DFT results

Task: estimate the r2SCAN meta-GGA result for Sc2PdB3C3Bi in P-6.
Answer: total magnetic moment per atom 0.00 μB/atom

Q: What does r2SCAN meta-GGA give for SrThOs2Ir2Si4 in P-4m2?
A: The total magnetic moment per atom is 0.00 μB/atom.